Mg2CuN in Cmcm, no. 63 by r²SCAN -> nearest neighbours (Mg–N) 2.10 Å, nearest neighbours (Cu–Cu) 2.37 Å
YRhZn in Cmcm by r²SCAN -> reflectance (450 nm) 47 %, reflectance (550 nm) 48 %, reflectance (633 nm) 51 %, reflectance (650 nm) 52 %
LaEuPd2 in Amm2 by r²SCAN -> electrons per atom (filled shells, La 5d) 2.0, band centre from the Fermi level (filled shells, La 5d) -2.29 eV, electrons per atom (filled shells, La 4f) 0.2, band centre from the Fermi level (filled shells, La 4f) -2.32 eV, electrons per atom (filled shells, Eu 5d) 1.5, band centre from the Fermi level (filled shells, Eu 5d) -2.20 eV
Li3Ti2V2O8 in C2/m by r2SCAN+U -> energy above hull 62 meV/atom, density 3.95 g/cm³
CdSeO4·H2O in P21/c by r²SCAN -> distance to the next valence band 0.04 eV
WPd12Sn3 in P4/mmm by r²SCAN -> field gradient Vzz (W) 0.27 ×10²¹ V/m², field gradient's asymmetry (W) 0.00
Pd4Cu5Si in P-1 by r²SCAN -> reflectance (450 nm) 55 %, reflectance (550 nm) 61 %, reflectance (633 nm) 64 %, reflectance (650 nm) 65 %
Ag8InGa4 in C2/m by r²SCAN -> colour CIELAB (L*) 91, colour CIELAB (a*) 0.00, colour CIELAB (b*) 4, colour CIELAB (C*) 4
Mg4PtAu2 in R-3m by r²SCAN (remark: metallic, and in good metals electrons carry most of the heat) -> bulk over shear modulus 2.11, longitudinal sound speed 3.92 km/s, transverse sound speed 2.11 km/s, mean sound speed 2.36 km/s, Debye temperature 265 K, minimum lattice thermal conductivity 0.65 W/(m K)
M-Nb2O5 by r2SCAN shifted to the HSE06 gap -> onset of direct absorption at 1 per μm 4.12 eV, calculated onset above band gap 1.26 eV, onset of direct absorption at 10 per μm 4.49 eV, direct absorption at 589 nm 0.00 per μm, efficiency of an ideal solar cell 0.5 μm thick by direct absorption 0.2 %
Rb4AgBr3 in Cmmm by r2SCAN+rVV10 -> formation energy -1.41 eV/atom
ordered K0.5Li0.5BiF4 in P-1, no. 2 by r²SCAN -> r2SCAN gap without the coupling 4.57 eV